First-principles data

- C on Si's site near the interface of SiO2 on Si0.75Ge0.25(001) strained to Si, depth in Si0.75Ge0.25 = 3.5 Å, relative to interface 1: TASK (remark: one site in one model; shallow levels aren't counted) stable charge from the valence band maximum to the conduction band minimum of Si0.75Ge0.25 0.00 e